Formula	Space group	Method	Near-Fermi-level density of states (DOS, window half-width ≈ 0.2 eV) [states/eV per atom]
N4 Sc1 Zr4	I4/m	DFT (r2SCAN)	0.359